[r²SCAN+SOC] In2S2Te (R3m) (remark: doubtful: it includes the strain energy of another functional's geometry): energy of formation = -0.6 eV/atom
[DFT (LDA)] Lu3ScN2O3 (Cm) (remark: doubtful: it includes the strain energy of another functional's geometry): energy of formation = -2.9 eV/atom